Computed values

According to r2SCAN ΔSCF on HSE06 geometries, a Hf atom (bonded to 6 O at 1.98 to 2.28 Å; 3.4 Å from the defect's centre; 3.6 Å into the amorphous HfO2 from the SiO2/HfO2 interface nearest the channel's lower face) at an O vacancy (charge +2; 4.8 Å into the amorphous HfO2 from the SiO2/HfO2 interface nearest the channel's upper face) in a stack of HfO2/SiO2 bilayer on (110) silicon (remark: atoms' shifts narrowly missed their lab check; one small model of the interface; includes a wider rearrangement of the stack; without the defect, a final state kept from drawing electrons into an empty level; a final state kept from drawing electrons into an empty level; the frozen core made Hf's shifts 21% too large in test molecules) has a core-level Hf 4f binding-energy shift (relative to the same atom without the defect) of 0.73 eV.